La₃PSe₂ (Immm, no. 71), neutral phosphorus antisite on the selenium site, 30-atom cell, from the pure elements / HSE06 (remark: doubtful: it includes the strain energy of another functional's geometry) / formation energy: 0.66 eV
MgCuO₂ (Cmme, no. 67), lithium substitutional on copper, 1 in 8 / vdW-DF-cx (remark: doubtful: it includes the strain energy of another functional's geometry) / substitution energy: -2.33 eV
Ti₄NbGe₃ (I4/mcm, no. 140), (100) surface plane, 10.0 Å film / PBEsol / density of states within about 0.2 eV of the Fermi level: 0.980 states/eV per atom
Mg2Cd2TeS3 (Cm) / PBEsol / formation energy: -0.86 eV/atom
NiAg2Cu4 (I4mm) / MACE-MPA-0 (machine-learned potential) / shear modulus (Hill average): 28.31 GPa / Young's modulus (Hill average): 78.43 GPa / elastic constant C11: 139.7 GPa / elastic constant C12: 88.47 GPa / elastic constant C13: 112.7 GPa / elastic constant C33: 120.3 GPa
NbWIr2 (Pmmm), neutral W vacancy, 32-atom cell / r2SCAN / density of states within about 0.4 eV of the Fermi level: 0.719 states/eV per atom
Sn₃Ge₄ (P1̄, no. 2), neutral tin self-interstitial, 28-atom cell, Ge-rich / PBEsol / formation energy: 1.99 eV
CaPd₆In₆ (C2/m, no. 12), neutral palladium vacancy (site 2 of 2), 26-atom cell, from the pure elements / r2SCAN / formation energy: 1.52 eV
MgSc2O (R3m), (11-20) surface, 8.0 Å film / HSE06 / computed band gap: 0.00 eV
L21 TiFe₂Al, (110) surface plane, 6.1 Å film / PBEsol / mean distance to the nearest neighbour: 2.435 Å / distance between the film's outermost nuclei: 4.320 Å / shortest distance between two atoms: 2.391 Å
Ti3PdPt2In3 (P-6) / AM05 / density of states within about 0.4 eV of the Fermi level: 0.752 states/eV per atom / spin polarisation near the Fermi level: 3.76 % / largest spin moment on one atom: 0.210 μB
AlB2-type MnB₂, yttrium substitutional on manganese, 1 in 8 / PBEsol+DMFT / largest lasting moment of a d shell in the paramagnet: 2.372 μB / largest instantaneous moment of a d shell: 2.906 μB